First-principles data

H2S on the clean diamond(100)-(2×1) surface with symmetric dimers (coverage 0.99 per nm², intact) was studied in r2SCAN+rVV10 (remark: a lower magnetic state wasn't used; at best metastable, as a reacted form is lower in r2SCAN+rVV10), where its net atoms-in-molecules (Bader) charge on the adsorbate equals 0.05 e and its ΔE_vac on adsorption equals -0.20 eV.